{"compound": "MgMnCo2", "space_group": "No. 123", "system": "-2.25% biaxial strain in the (001) plane, other dimensions held", "method": "HSE03", "remark": "doubtful: it relaxed to a cell whose proportions differ from the given one's by over 8%", "lowest zone-center optical phonon frequency (negative if imaginary) [cm-1]": 127.4}